* Ge₁₁Si [P1], neutral lithium interstitial, 36-atom cell, Si-rich: PBEsol (remark: doubtful) formation energy 0.08 eV
* HfSnO₄ [I4₁md]: r2SCAN volume 12.3 Å³ per atom